Relaxed structures from a DFT study of these cases:
- C on O's site with added H near the interface of amorphous HfO2 on amorphous InGa3Zn2O8
- C on O's site near the interface of amorphous HfO2 on amorphous InGa3Zn2O8

They can include metastable forms and reference structures, such as a clean host or a free molecule. Learned potentials proposed many of the starting structures, and made any amorphous part.

A periodic cell (CGa30Hf40In10O159Zn20, charge -2), relaxed in HSE06:
260
Lattice="11 0 0 0 11 0 0 0 25.96" pbc="T T T"
O 6.296 8.407 0.025
Ga 0.834 4.843 0.215
O 0.573 1.308 0.36
O 4.321 0.007 0.627
O 4.381 5.849 0.643
Ga 1.804 9.343 0.588
O 0.555 8.011 0.802
Zn 4.758 1.93 0.92
O 3.472 8.522 0.891
O 10.275 5.835 0.972
In 9.703 2.418 1.097
O 7.713 10 1.318
O 1.816 5.449 1.716
Zn 7.275 0.885 1.759
O 7.107 5.765 1.808
Zn 7.063 7.941 1.787
In 9.752 9.836 1.841
O 0.98 10.36 1.948
Ga 1.362 1.267 2.131
O 3.091 2.009 2.055
Ga 4.483 9.768 2.07
O 6.172 2.44 2.169
Ga 0.577 6.776 2.282
O 8.998 7.756 2.293
O 0.516 2.987 2.357
O 8.928 3.772 2.546
Ga 8.897 5.671 2.514
In 3.532 6.653 2.504
O 9.329 0.89 2.556
Zn 2.593 3.772 2.672
Zn 6.017 4.284 2.719
O 5.223 8.037 2.848
O 1.826 7.9 3.044
O 5.783 10.946 2.982
O 4.213 4.778 3.349
O 3.307 10.311 3.372
Zn 4.188 1.114 3.552
O 10.625 5.829 3.57
Ga 1.569 9.674 3.731
Ga 0.076 4.036 3.843
O 10.292 9.601 3.918
Zn 8.169 2.811 4.033
O 1.188 0.791 4.12
O 8.21 6.104 4.308
Ga 6.823 10.681 4.436
In 9.165 7.93 4.52
In 10.158 0.656 4.609
O 1.771 3.96 4.581
O 7.238 8.922 4.608
Ga 5.627 7.947 4.654
O 6.64 3.755 4.772
O 3.846 2.342 4.943
O 3.131 6.525 4.856
O 8.082 0.986 5.009
O 10.028 3.011 5.012
Ga 3.355 4.745 5.147
O 1.502 9.145 5.514
Ga 7.216 5.291 5.578
O 5.914 6.547 5.769
O 4.354 8.695 5.782
O 5.925 0.22 5.917
In 2.187 1.462 5.945
Zn 5.277 2.954 6.008
Ga 2.665 7.84 5.976
O 9.718 7.861 6.516
O 10.554 0.159 6.606
Ga 10.337 3.369 6.824
O 4.128 4.441 6.816
Zn 0.079 9.26 6.809
Ga 4.65 10.214 6.826
Ga 7.41 1.013 6.854
O 7.998 4.999 7.211
O 0.934 2.589 7.273
O 10.557 5.121 7.276
C 3.238 0.323 7.397
Zn 5.656 7.449 7.445
O 6.25 2.285 7.535
O 9.017 2.269 7.623
Ga 9.153 6.491 7.643
O 2.023 7.442 7.681
O 5.826 9.324 7.934
O 8.161 10.78 8.025
Ga 9.865 0.577 8.27
Zn 0.916 5.901 8.3
Zn 4.58 1.457 8.431
O 7.548 7.351 8.376
In 7.561 3.524 8.741
Ga 4.18 4.744 8.718
O 0.436 9.876 8.736
Ga 7.491 9.199 8.8
Ga 2.286 10.505 8.831
O 4.523 6.689 8.856
Zn 1.612 2.611 9.033
O 3.583 3.02 9.174
O 10.247 6.846 9.23
Ga 2.833 7.45 9.416
O 5.939 4.648 9.552
O 2.361 5.529 9.612
O 3.384 9.21 9.701
Ga 10.769 8.693 10.022
O 1.972 0.857 10.093
O 9.881 0.984 10.094
O 8.988 9.238 10.133
O 7.106 2.112 10.201
In 6.332 6.623 10.166
O 4.871 0.636 10.254
O 6.438 8.887 10.434
O 8.818 4.196 10.494
O 1.323 7.83 10.634
O 0.891 3.288 10.678
Ga 9.529 5.894 10.698
Ga 4.844 9.87 10.67
Ga 8.242 0.966 10.998
In 3.562 1.978 11.099
Zn 0.485 0.473 11.171
O 8.113 6.859 11.246
Ga 1.787 4.817 11.354
Zn 7.235 3.478 11.632
O 3.477 4.008 11.71
O 10.964 5.455 11.744
Ga 7.952 8.823 11.668
O 5.097 6.709 11.868
O 0.121 9.645 11.891
In 10.258 3.153 12.038
O 7.702 10.704 12.216
O 4.671 9.547 12.439
Ga 4.683 5.085 12.495
Ga 1.158 8.089 12.506
O 8.406 2.087 12.557
O 3.058 1.1 12.914
O 0.138 1.345 12.905
O 2.122 6.398 12.855
O 6.136 4.092 13
Zn 5.71 8.084 13.195
O 1.314 3.834 13.311
O 7.605 8.31 13.378
O 10.637 7.509 13.505
Zn 10.43 10.447 13.49
Zn 3.488 10.288 13.65
O 9.722 4.229 13.806
Hf 0.243 5.588 13.863
Hf 1.758 2.104 14.034
Hf 7.482 0.808 14.094
O 2.179 8.694 14.052
O 4.266 5.292 14.346
Zn 8.951 7.59 14.532
Hf 3.177 6.96 14.7
O 5.833 2.025 14.751
O 8.951 10.692 14.761
O 4.93 7.968 14.973
Hf 5.608 3.997 15.072
O 0.454 10.635 15.136
O 8.596 2.141 15.342
O 6.141 10.618 15.314
O 1.655 5.721 15.363
O 3.237 2.628 15.475
O 3.267 10.698 15.533
O 7.234 5.024 15.598
O 10.054 5.967 15.627
O 0.66 2.058 15.745
Hf 9.07 4.136 15.772
Hf 10.034 0.853 16.112
Hf 4.672 0.993 16.129
O 7.971 7.92 16.161
Hf 1.61 9.444 16.177
Hf 6.171 8.853 16.449
O 2.742 7.688 16.614
O 0.012 8.103 16.762
O 10.951 4.057 16.99
Hf 1.895 2.994 17.143
O 5.397 3.946 17.091
Hf 0.645 6.178 17.063
O 10.055 10.389 17.535
O 5.49 7.167 17.567
O 5.978 1.194 17.654
O 8.445 4.273 17.709
Hf 6.827 5.586 17.833
Hf 9.136 8.491 17.765
O 9.578 1.826 17.897
O 3.521 1.853 17.87
O 4.935 9.695 17.936
O 2.163 10.103 17.915
O 2.154 4.84 18.002
O 7.465 9.656 17.961
Hf 3.687 8.069 18.458
O 1.099 1.819 18.573
O 8.229 6.829 18.687
Hf 5.282 2.817 18.846
Hf 10.076 3.638 18.879
O 10.744 5.749 18.889
O 1.665 7.523 19.014
Hf 10.054 0.412 19.282
Hf 2.662 0.515 19.325
Hf 6.401 10.919 19.255
O 6.108 4.723 19.472
O 10.121 8.427 19.57
O 3.835 6.422 19.675
O 6.918 2.078 19.833
Hf 1.768 5.632 19.918
O 4.615 0.936 19.994
O 3.262 9.408 20.111
O 8.353 10.799 20.148
O 0.774 10.779 20.162
O 0.72 3.914 20.324
O 8.867 4.508 20.258
Hf 9.441 6.491 20.445
O 9.877 2.08 20.467
O 4.18 3.445 20.456
Hf 0.957 8.772 20.528
O 6.141 9.759 20.987
O 2.343 1.623 21.146
Hf 4.707 5.33 21.23
Hf 7.578 3.3 21.289
O 0.39 6.786 21.258
O 8.052 7.686 21.335
Hf 0.545 2.324 21.553
O 2.627 5.601 21.743
Hf 8.118 9.62 21.84
Hf 4.355 9.065 21.887
O 10.277 9.496 21.945
Hf 4.177 2.034 22.041
O 6.61 4.925 22.013
O 5.28 7.197 22.028
O 2.247 8.447 22.165
O 6.194 2.173 22.505
O 9.113 5.718 22.47
O 4.194 10.988 22.528
O 4.2 4.002 22.926
O 8.647 2.862 22.953
Hf 7.235 6.677 22.983
O 0.423 3.493 23.149
Hf 1.59 6.766 23.083
O 0.421 0.945 23.239
O 7.254 8.693 23.533
O 8.688 10.755 23.513
Hf 10.674 10.153 23.77
Hf 9.598 4.418 23.929
O 3.126 1.718 24.035
O 0.266 8.185 23.965
O 4.272 8.957 24.002
O 3.101 6.412 24.341
Hf 7.077 2.211 24.404
O 0.291 5.795 24.539
O 5.798 5.982 24.485
Hf 3.89 10.867 24.572
O 6.072 0.323 24.654
Hf 1.227 2.202 24.68
Hf 4.109 4.544 24.828
O 8.478 6.462 24.769
O 1.894 10.268 24.97
O 8.004 3.903 25.12
Hf 7.499 9.996 25.177
O 5.4 3.043 25.359
Hf 10.159 7.354 25.43
Hf 4.623 7.489 25.371
O 10.642 3.499 25.545
O 2.295 3.847 25.465
O 9.607 9.409 25.534
O 8.205 1.272 25.873
Zn 7.098 5.408 25.903

A periodic cell (CGa30Hf40In10O159Zn20, charge +3, net moment 1 μB), relaxed in HSE06:
260
Lattice="11 0 0 0 11 0 0 0 25.96" pbc="T T T"
O 8.148 1.615 0.091
Ga 0.891 4.903 0.117
O 0.8 1.369 0.339
Ga 1.809 9.451 0.526
O 4.181 0.283 0.577
Zn 4.278 2.227 0.654
O 4.458 5.9 0.8
O 10.275 5.955 0.957
O 0.347 8.392 0.959
O 3.499 8.649 1.016
In 9.788 2.446 1.077
Zn 6.718 0.89 1.27
O 7.66 10.136 1.354
O 1.798 5.665 1.59
O 7.155 5.819 1.613
Zn 7.003 8.142 1.691
In 9.695 9.831 1.743
Zn 5.584 4.715 2
Ga 3.961 10.247 2.141
O 1.919 10.496 2.065
Ga 1.272 1.315 2.175
O 3.07 2.234 2.222
O 5.982 2.745 2.208
Ga 0.518 6.871 2.232
O 10.25 0.787 2.313
O 0.577 3.186 2.347
O 8.915 7.808 2.285
Ga 8.825 5.784 2.38
Zn 2.456 4.066 2.604
In 3.553 6.944 2.628
O 9.004 3.844 2.687
O 5.53 0.138 2.825
O 5.424 7.906 2.914
O 1.728 7.89 3.16
Zn 4.644 1.959 3.382
O 4.146 4.971 3.408
Zn 7.531 2.822 3.548
O 10.48 5.964 3.584
Ga 10.713 4.086 3.699
O 10.509 9.58 3.809
Ga 1.503 9.642 3.873
O 3.455 9.938 3.979
Ga 6.87 10.611 4
O 8.049 0.991 4.071
O 1.194 0.796 4.164
O 7.897 6.23 4.259
Ga 6.398 7.494 4.357
In 9.39 7.882 4.44
In 10.063 0.684 4.522
O 7.506 8.971 4.493
O 1.872 4.186 4.608
O 6.497 3.611 4.989
O 3.24 6.872 5.039
O 10.36 2.897 5.057
O 3.873 1.726 5.214
Ga 3.437 5.108 5.184
In 1.827 2.298 5.4
Ga 3.998 10.845 5.443
Ga 7.125 5.168 5.617
O 5.866 10.86 5.555
O 1.514 9.288 5.745
O 5.838 6.514 5.782
Zn 5.158 2.928 6.237
Ga 2.547 7.91 6.29
O 9.73 7.804 6.461
O 10.168 0.073 6.553
O 4.001 4.389 6.797
Ga 10.401 3.391 6.851
Zn 10.922 9.304 6.859
O 4.168 8.815 6.959
Ga 6.486 0.298 7.186
O 1.01 2.529 7.238
O 8.031 5.009 7.189
O 10.638 5.138 7.194
Zn 5.545 7.377 7.437
C 3.955 10.068 7.434
O 6.229 2.055 7.559
Ga 9.198 6.441 7.582
O 9.136 2.424 7.727
O 1.976 7.301 7.893
Ga 9.504 0.669 8.14
O 4.997 10.543 8.101
O 7.88 10.59 8.1
O 7.401 7.419 8.202
Zn 0.888 5.776 8.445
In 7.635 3.478 8.682
O 0.543 9.587 8.717
Ga 4.109 4.601 8.764
Zn 1.729 2.462 8.949
O 4.522 6.57 8.884
Ga 2.339 10.116 8.859
Ga 7.726 8.998 9.022
O 3.685 2.803 9.098
O 10.165 6.719 9.235
Zn 5.297 1.727 9.325
O 5.942 4.5 9.429
Ga 2.858 7.242 9.586
O 2.402 5.301 9.652
O 1.971 0.623 9.809
O 3.422 9.011 9.901
O 9.748 0.764 9.969
O 7.086 1.978 10.119
Ga 10.855 8.525 10.084
In 6.247 6.467 10.187
O 9.075 9.06 10.264
O 6.411 8.818 10.36
O 8.795 4.059 10.467
O 4.762 0.58 10.741
O 1.134 2.948 10.718
Ga 9.499 5.755 10.73
O 1.319 7.547 10.697
Ga 4.844 9.777 10.868
Zn 0.43 0.317 10.965
Ga 8.209 0.825 11.026
In 3.176 1.826 11.232
O 8.044 6.741 11.152
Ga 1.827 4.599 11.457
Zn 7.263 3.396 11.625
O 3.54 3.84 11.701
O 10.95 5.147 11.678
Ga 7.932 8.67 11.769
O 5.021 6.561 11.86
O 0.203 9.495 11.856
In 10.257 3.027 12.065
O 7.651 10.534 12.196
O 8.324 1.967 12.509
Ga 4.662 4.937 12.562
Ga 1.141 7.896 12.558
O 4.737 9.327 12.584
O 10.984 1.159 12.688
O 2.767 0.759 12.933
O 2.121 6.164 12.88
O 6.227 4.086 12.976
O 1.258 3.563 13.279
Zn 5.722 7.821 13.28
O 10.579 7.246 13.384
O 7.618 8.06 13.43
Zn 10.413 10.351 13.417
Zn 3.458 10.075 13.691
O 9.688 4.094 13.827
Hf 0.265 5.379 13.882
Hf 7.377 0.697 14.107
Hf 1.506 1.76 14.11
O 2.109 8.501 14.089
O 4.319 5.133 14.408
Zn 8.923 7.247 14.605
O 5.687 1.95 14.721
O 8.953 10.61 14.68
Hf 3.169 6.798 14.766
Hf 5.815 3.942 15.049
O 4.916 7.803 15.029
O 0.588 10.826 15.035
O 8.392 2.035 15.343
O 6.116 10.537 15.278
O 1.668 5.524 15.401
O 2.933 2.276 15.493
O 7.407 4.967 15.595
O 10.105 5.83 15.623
O 3.293 10.459 15.571
O 0.238 2.264 15.661
Hf 9.201 3.936 15.855
Hf 9.921 0.796 16.071
Hf 4.584 0.893 16.127
O 7.937 7.755 16.216
Hf 1.545 9.407 16.179
Hf 6.173 8.792 16.442
O 2.655 7.601 16.621
O 10.971 8.04 16.685
O 5.435 3.98 17.033
Hf 1.812 2.965 17.124
O 10.983 4.077 17.125
Hf 0.694 6.15 17.088
O 10.183 10.34 17.455
O 5.96 1.217 17.584
O 5.492 7.178 17.61
Hf 9.145 8.46 17.741
O 9.532 1.818 17.838
O 8.473 4.255 17.751
Hf 6.893 5.609 17.78
O 7.517 9.687 17.847
O 3.509 1.866 17.872
O 4.948 9.726 17.886
O 2.168 10.002 17.921
O 2.197 4.785 18.023
Hf 3.685 8.074 18.429
O 1.059 1.701 18.49
O 8.268 6.827 18.715
Hf 5.287 2.841 18.767
Hf 10.065 3.635 18.934
O 10.779 5.75 18.938
O 1.672 7.496 19.01
Hf 10.121 0.41 19.192
Hf 6.427 10.94 19.154
Hf 2.7 0.475 19.29
O 6.152 4.734 19.438
O 10.151 8.44 19.54
O 3.838 6.419 19.633
O 6.913 2.097 19.794
Hf 1.799 5.605 19.918
O 4.643 0.941 19.968
O 8.387 10.81 20.041
O 3.308 9.405 20.091
O 0.806 10.787 20.168
O 0.771 3.866 20.311
O 8.915 4.525 20.343
O 9.917 2.048 20.419
O 4.199 3.46 20.397
Hf 9.478 6.522 20.45
Hf 0.987 8.777 20.487
O 6.156 9.77 20.862
O 2.392 1.576 21.104
Hf 4.749 5.348 21.125
Hf 7.548 3.32 21.242
O 0.413 6.815 21.289
O 8.075 7.728 21.316
Hf 0.591 2.258 21.494
Hf 8.11 9.68 21.727
O 2.675 5.656 21.753
Hf 4.42 9.078 21.846
Hf 4.23 2.02 21.935
O 10.274 9.501 21.914
O 6.625 4.967 21.997
O 5.291 7.21 21.956
O 2.282 8.503 22.151
O 4.319 0 22.525
O 6.216 2.209 22.532
O 9.118 5.802 22.542
O 4.222 3.997 22.842
O 8.684 2.828 22.886
Hf 7.199 6.759 22.908
Hf 1.627 6.845 23.046
O 0.509 3.49 23.082
O 0.441 0.966 23.229
O 7.04 8.833 23.35
O 8.656 10.79 23.449
Hf 10.655 10.192 23.695
Hf 9.718 4.361 23.756
O 3.192 1.748 23.992
O 0.334 8.267 24.014
O 4.268 8.955 24.022
Hf 7.114 2.347 24.381
O 3.064 6.452 24.444
O 0.28 5.851 24.513
O 5.731 6.076 24.461
Hf 3.913 10.884 24.515
Hf 1.312 2.224 24.625
Hf 4.131 4.632 24.65
O 6.159 0.42 24.834
O 8.38 6.94 24.753
O 8.043 4.112 24.909
O 1.94 10.298 24.901
Hf 7.484 9.909 25.011
O 5.418 3.193 25.376
Hf 10.158 7.434 25.391
Hf 4.579 7.543 25.44
O 10.686 3.542 25.517
O 2.385 3.866 25.47
O 9.54 9.508 25.47
Zn 7.212 5.627 25.701
O 6.28 8.462 25.899

A periodic cell (Ga30Hf40In10O160Zn20), relaxed in r2SCAN:
260
Lattice="11 0 0 0 11 0 0 0 25.96" pbc="T T T"
O 5.909 8.796 0.077
Ga 0.882 4.899 0.191
O 0.721 1.321 0.362
Ga 1.801 9.36 0.5
O 0.617 7.954 0.588
O 4.111 0.004 0.698
Zn 4.726 1.883 0.727
O 4.503 5.682 0.669
O 10.172 5.769 0.829
In 9.764 2.473 1.113
O 3.38 8.461 1.059
O 7.869 9.845 1.278
Zn 7.192 7.983 1.427
Zn 7.404 0.763 1.662
O 1.766 5.607 1.703
O 7.202 5.965 1.694
In 9.924 9.874 1.804
O 1.171 10.365 1.935
O 3.19 2.158 2.042
Zn 5.692 4.661 2.033
Ga 1.478 1.317 2.106
O 6.077 2.664 2.157
Ga 0.339 6.895 2.192
Ga 4.517 9.778 2.151
O 0.586 3.075 2.303
O 9.388 0.878 2.439
O 9.533 7.743 2.361
Zn 2.643 3.971 2.469
Ga 8.89 5.601 2.502
O 8.836 3.737 2.554
O 5.861 0.01 2.803
In 3.335 6.92 2.755
O 5.27 8.016 2.825
O 1.508 7.931 3.2
Zn 4.76 1.723 3.251
O 4.213 4.978 3.332
O 10.55 5.737 3.587
Zn 7.625 2.801 3.72
Ga 0.18 4.026 3.849
Ga 1.422 9.74 3.824
O 3.427 9.972 3.8
O 1.199 0.84 4.001
O 10.415 9.782 3.966
O 7.95 6.285 4.243
Ga 6.416 7.533 4.196
O 7.609 8.932 4.23
Ga 6.94 10.613 4.263
O 2.021 3.891 4.512
In 9.494 7.921 4.481
In 10.027 0.83 4.617
O 7.901 1.081 4.75
O 6.537 3.783 4.948
O 4.161 1.565 4.989
O 2.988 6.61 4.957
O 10.303 2.977 5.072
Ga 3.548 4.907 5.136
In 2.136 1.954 5.509
Ga 3.995 10.384 5.577
Ga 7.108 5.327 5.67
O 5.768 6.653 5.667
O 1.46 9.296 5.678
O 5.851 10.412 5.741
Zn 5.326 2.725 6.04
Ga 2.384 7.786 6.127
O 9.772 7.907 6.518
O 10.659 0.395 6.632
O 4.162 4.192 6.716
Ga 10.634 3.432 6.847
O 3.815 8.886 6.792
O 3.28 0.599 6.892
Zn 10.895 9.484 6.878
O 10.83 5.225 7.139
Ga 6.723 0.205 7.163
O 1.336 2.837 7.185
O 8.052 5.153 7.246
Zn 5.261 7.647 7.298
O 6.371 1.99 7.455
Ga 9.405 6.419 7.514
O 8.341 10.505 7.76
O 9.404 2.537 7.861
O 1.856 7.492 7.87
O 2.656 0.157 8.133
Ga 9.709 0.73 8.191
O 7.026 7.634 8.2
Ga 2.417 9.296 8.387
Zn 1.006 5.847 8.527
In 7.669 3.399 8.558
Ga 4.307 4.445 8.623
O 5.914 10.404 8.646
Zn 2.034 2.034 8.712
O 4.387 6.37 8.679
O 0.551 9.685 8.819
Ga 7.446 9.26 8.968
Zn 5.319 1.313 9.18
O 3.867 2.712 9.203
O 10.191 6.701 9.258
O 6.062 4.455 9.515
O 3.535 8.812 9.778
O 2.272 5.253 9.869
In 6.252 6.556 9.913
O 7.022 1.908 10.049
Ga 10.787 8.534 10.037
O 9.684 0.792 10.075
Ga 3.134 6.987 10.113
O 8.961 9.016 10.175
O 1.44 1.834 10.501
O 8.764 3.953 10.513
O 6.392 8.719 10.625
Ga 9.456 5.675 10.663
O 1.32 7.649 10.8
Ga 4.808 9.704 10.79
O 4.791 0.513 10.915
Zn 0.377 0.364 11.032
Ga 8.089 0.797 11.034
O 7.981 6.601 11.147
In 3.352 1.878 11.317
Zn 6.935 3.443 11.35
O 4.569 6.547 11.371
Ga 1.796 4.724 11.642
O 10.89 5.034 11.666
Ga 7.962 8.49 11.691
O 3.437 3.851 11.908
O 0.059 9.591 11.908
In 9.875 3.05 12.184
O 7.897 10.468 12.32
O 7.952 2.004 12.548
Ga 4.625 5.1 12.458
O 4.408 9.192 12.519
Ga 0.997 8.032 12.603
O 10.703 1.239 12.833
O 6.198 4.271 12.874
O 2.035 6.226 12.947
O 2.661 0.799 12.992
O 1.135 3.587 13.198
Zn 9.844 10.418 13.167
O 10.47 7.23 13.38
O 7.582 7.999 13.413
Zn 5.762 8.319 13.442
Zn 3.34 10.143 13.701
O 9.537 4.206 13.906
Hf 0.182 5.407 13.91
Hf 1.342 1.78 14.086
Hf 7.309 0.832 14.181
O 1.971 8.572 14.169
O 4.356 5.324 14.347
Zn 8.802 7.148 14.63
O 5.613 2.08 14.706
Hf 3.108 6.889 14.774
O 8.855 10.676 14.823
Hf 5.837 4.088 14.962
O 4.831 7.955 15.081
O 0.586 0.015 15.174
O 6.003 10.597 15.24
O 8.303 2.127 15.41
O 1.637 5.535 15.408
O 2.793 2.316 15.499
O 0.049 2.471 15.607
O 7.412 5.079 15.624
O 3.282 10.509 15.606
O 10.089 5.869 15.699
Hf 9.228 3.952 15.963
Hf 9.894 0.869 16.099
Hf 4.492 1.027 16.106
O 7.861 7.859 16.191
Hf 1.483 9.517 16.193
Hf 6.102 8.902 16.498
O 2.592 7.617 16.654
O 10.943 8.114 16.657
O 5.422 4.032 16.97
Hf 1.768 3.035 17.144
Hf 0.717 6.241 17.097
O 10.97 4.123 17.232
O 10.205 10.414 17.484
O 5.904 1.246 17.566
O 5.437 7.225 17.605
Hf 6.823 5.675 17.74
Hf 9.121 8.575 17.656
O 8.44 4.336 17.838
O 7.512 9.817 17.823
O 9.495 1.89 17.888
O 3.491 1.958 17.887
O 2.176 10.033 17.943
O 2.215 4.851 18.03
O 4.936 9.744 17.993
O 1.04 1.703 18.453
Hf 3.629 8.121 18.466
O 8.23 6.939 18.645
Hf 5.291 2.896 18.753
O 10.762 5.81 18.904
Hf 10.029 3.703 19.024
O 1.621 7.552 19.032
Hf 10.098 0.459 19.236
Hf 6.414 10.995 19.213
Hf 2.705 0.516 19.306
O 6.1 4.821 19.401
O 10.123 8.534 19.477
O 3.802 6.478 19.68
O 6.942 2.172 19.76
Hf 1.772 5.651 19.931
O 4.66 0.96 19.972
O 3.251 9.468 20.124
O 8.374 10.852 20.1
O 0.806 10.859 20.186
O 0.774 3.877 20.271
Hf 9.471 6.676 20.273
O 4.248 3.451 20.431
O 9.879 2.111 20.472
O 8.989 4.675 20.562
Hf 0.966 8.839 20.558
O 6.168 9.742 20.868
O 2.418 1.63 21.111
Hf 4.732 5.333 21.162
Hf 7.567 3.318 21.302
O 0.347 6.801 21.28
O 8.177 7.661 21.439
Hf 0.604 2.277 21.531
O 2.644 5.585 21.742
Hf 8.143 9.667 21.785
Hf 4.38 9.082 21.871
O 10.309 9.546 21.86
Hf 4.244 2.036 22.026
O 6.67 4.992 21.997
O 5.258 7.201 21.96
O 2.275 8.452 22.133
O 6.263 2.166 22.497
O 4.305 10.984 22.532
O 8.689 2.872 22.937
O 4.278 4.014 22.894
Hf 7.065 6.814 22.997
O 0.549 3.486 23.09
Hf 1.626 6.765 23.08
O 0.477 0.968 23.214
O 7.02 8.826 23.385
O 8.702 10.718 23.469
O 8.961 6.097 23.589
Hf 10.766 10.152 23.738
O 0.25 8.168 23.827
Hf 9.745 4.293 23.937
O 3.25 1.697 24.048
O 4.202 8.875 23.99
Hf 7.138 2.213 24.438
O 3.129 6.383 24.385
O 0.387 5.76 24.504
O 5.859 6.11 24.53
Hf 4.003 10.802 24.579
Hf 1.35 2.164 24.672
O 6.12 0.328 24.76
Hf 4.144 4.543 24.809
O 1.908 10.26 24.864
Hf 7.588 9.849 25.132
O 8.101 3.955 25.157
O 5.478 3.055 25.331
Hf 10.107 7.349 25.287
O 10.738 3.454 25.509
O 2.364 3.843 25.489
Hf 4.534 7.491 25.504
O 8.124 7.578 25.53
O 9.805 9.58 25.487
Zn 7.389 5.628 25.746
O 8.25 1.316 25.898
